Simulation summary

When HF(ads) → F(ads) + H(ads) on Ru(0001) at 9.8 nm⁻² O precoverage (1.02 nm² of surface per periodic cell) is calculated with harmonic transition-state theory on rev-vdW-DF2 (remark: this method missed its lab check on clean surfaces' barriers), the log10 of the forward rate constant in s⁻¹ (200 °C) is 4.4, the log10 of the forward rate constant in s⁻¹ (300 °C) is 5.9, the log10 of the forward rate constant in s⁻¹ (400 °C) is 6.9, the log10 of the backward rate constant in s⁻¹ (300 °C, per site at unit coverages) is 7.2 and the log10 of the reaction probability per collision from the gas (300 °C, if the layer doesn't block it) is -5.8.
When MoO₂F* → MoOF* + O* on Mo(110) is calculated with harmonic transition-state theory on rev-vdW-DF2 (remark: this method missed its lab check on barriers), the log10 of the forward rate constant in s⁻¹ (200 °C) is 10.0, the log10 of the forward rate constant in s⁻¹ (300 °C) is 10.4, the log10 of the forward rate constant in s⁻¹ (400 °C) is 10.8 and the log10 of the backward rate constant in s⁻¹ (300 °C, per site at unit coverages) is 7.0.
When the reaction Rh(acac)(CO)2* + H* → Rh(CO)2* + Hacac* on Rh(111) (Hacac: acetylacetone (enol), acac: acetylacetonate) is calculated with harmonic transition-state theory on r2SCAN+rVV10//rev-vdW-DF2 (remark: the same calculation in rev-vdW-DF2 missed its lab check on barriers; the saddle is only one stage's, and another may be higher; DFT didn't follow the whole path; the slab's lower magnetic state isn't used), the log10 of the forward rate constant in s⁻¹ (200 °C, per site at unit coverages) is -3.0, the log10 of the forward rate constant in s⁻¹ (300 °C, per site at unit coverages) is -0.1, the log10 of the forward rate constant in s⁻¹ (400 °C, per site at unit coverages) is 1.9 and the log10 of the backward rate constant in s⁻¹ (300 °C, per site at unit coverages) is 4.4.